Y2MgIr4Ge3 (P-4m2), Mössbauer signal from 193Ir nuclei by r2SCAN → mean isomer shift δ with respect to metallic iridium 0.30 mm/s
MoCrIr6 (P-6m2), 193Ir Mössbauer spectrum by r2SCAN → mean isomer shift δ with respect to metallic iridium 0.55 mm/s